First-principles data

## Cd₃Zn₂SeTe₄ in R3m, (11-20) facet, 4.4 Å film
r²SCAN results
electron affinity χ: 3.25 eV

## K2MgGeS4 in I-42m, (100) surface, 7.6 Å film
r²SCAN results
electron affinity χ: 2.93 eV

## AgCl in R3m, (11-20) surface, 8.4 Å film
HSE results
electron affinity χ: 4.42 eV
experiment: AgCl (Fm-3m): electron affinity 3 eV

## ZrTiI₄, substitutional Nb impurity at the Zr site in a sheet, 1 in 6
r²SCAN results
electron affinity χ: 3.70 eV

## Mg₂ZnSSe₂ in Cmc2₁, (100) facet, 18.5 Å film
HSE results
electron affinity χ: 3.11 eV

## zinc bromide in I-42d, (110) facet, 6.1 Å film
HSE results
electron affinity χ: 3.34 eV

## Sb₂AsS₂ in C2/m, atomically thin sheet, 1 layer
rVV10 results
electron affinity χ: 3.68 eV

## SnGeSb₄Te₈ in Pm, atomically thin sheet, 1 layer
rVV10 results
remark: doubtful
electron affinity χ: 5.09 eV

## scandium tantalate in Pmn2₁, (100) facet, 7.8 Å film
HSE results
electron affinity χ: 2.36 eV

## KZnSb in P-6m2, (11-20) facet, 6.7 Å film
HSE results
electron affinity χ: 2.81 eV

## BiF3 in P-3c1, (0001) surface, 7.2 Å film
PBEsol+D3 results
electron affinity χ: 3.64 eV

## SnPt2Se6, sheet
r2SCAN-L results
electron affinity χ: 4.21 eV